Calculated properties

| compound | system | method | remark | result |
|---|---|---|---|---|
| otherwise bromine-terminated Si(001) 2x1 surface | reaction Ge2H6(g) → GeH3* + GeH3* (dissociative adsorption) at the two atoms of one dimer (bare Si and bare Si), surface supercell of 2.36 nm² | RPBE//r²SCAN+rVV10 | not checked against measurements | adsorption energy before reaction (negative if bound) 0.10 eV; reaction energy (from the separated reactants to the product) -1.16 eV |
| β-Si3N4(0001) with 6.0 NH2 and 6.0 NH per nm² | etch step (*N)2(*NH)Si(SH) + HF(g) → (*N)2(*NH)SiF + H2S(g) (HF replacing SH), 1.50 nm² cell | rev-vdW-DF2//r²SCAN+rVV10 | not checked against measurements | adsorption energy before reaction (negative if bound) -0.46 eV; reaction energy (from the separated reactants to the separated products) -0.83 eV; reaction energy (from the separated reactants to the adsorbed products, before desorption) -1.10 eV; desorption energy of the gaseous product 0.27 eV |
| otherwise H-covered Si0.5Ge0.5(001)-2×1, strained to the lattice of Si (−2.0%) | reaction SiHCl3(g) → SiHCl2* + Cl* (dissociative adsorption) at the two atoms of one dimer (bare Si and bare Si), 2.36 nm² cell | ωB97M-V//r²SCAN+rVV10 | not checked against measurements; one random arrangement of the alloy | adsorption energy before reaction (negative if bound) -0.53 eV; reaction energy (from the separated reactants to the product) -2.58 eV |
| otherwise hydrogen-terminated Ge(001) 2x1 surface | reaction C2H2(g) → C2H2* (addition to dangling bonds; one C atom bonds to each site) at the two atoms of one dimer (bare Ge and bare Ge), surface supercell of 2.56 nm² | HSE06-D3(BJ)//r²SCAN+rVV10 with a ωB97M-V cluster correction | not checked against measurements | adsorption energy before reaction (negative if bound) -0.55 eV; reaction energy (from the separated reactants to the product) -2.06 eV |
| hydroxylated α-cristobalite SiO₂(101) with 4.9 single silanols per nm² | reaction O-SiMe3* + GaMe3 → O-GaMe2* + SiMe4 (inhibitor's displacement; following O-H* + SiMe3(NMe2) → O-SiMe3* + HNMe2; the grafted Si is bonded to one O of the surface), surface supercell of 1.63 nm² | ωB97M-V//r²SCAN+rVV10 | not checked against measurements | adsorption energy before reaction (negative if bound) -0.86 eV; reaction energy (from the separated reactants to the separated products) 0.05 eV; reaction energy (from the separated reactants to the separated products, at the best site found) -0.14 eV; reaction energy (from the separated reactants to the adsorbed products, before desorption) -0.43 eV; desorption energy of the gaseous product 0.48 eV |
| chlorinated monoclinic HfO2(-111), with 9.2 Cl per nm² | ligand transfer Cl* + Zn(C2H5)2 → C2H5* + ZnCl(C2H5), which hands C2H5 to a top Hf atom (originally bonded to 4 O and 3 Cl), 1.31 nm² cell | RPBE//r²SCAN+rVV10 | not checked against measurements; includes the strain of a crowded layer | adsorption energy before reaction (negative if bound) 0.35 eV |
| H-terminated 4H-SiC(0001̄) with bilayer steps | reaction CH4(g) + H* → CH3* + H2(g) (exchange with a surface group; the two bonds swap partners) at a surface Si atom at a step's edge, surface supercell of 2.62 nm² | rev-vdW-DF2//r²SCAN+rVV10 | not checked against measurements | adsorption energy before reaction (negative if bound) -0.15 eV; reaction energy (from the separated reactants to the separated products) 0.35 eV; reaction energy (from the separated reactants to the adsorbed products, before desorption) 0.29 eV; desorption energy of the gaseous product 0.05 eV |
| bare GaP(001)(2×4) mixed-dimer surface | reaction AsH3(g) → AsH2* + H* (dissociative adsorption; AsH2 goes to the Ga atom and H to the P atom) at the two atoms of one dimer (bare Ga and bare P), surface supercell of 2.36 nm² | HSE06-D3(BJ)//r²SCAN+rVV10 | not checked against measurements | adsorption energy before reaction (negative if bound) -0.66 eV; reaction energy (from the separated reactants to the product) -1.25 eV |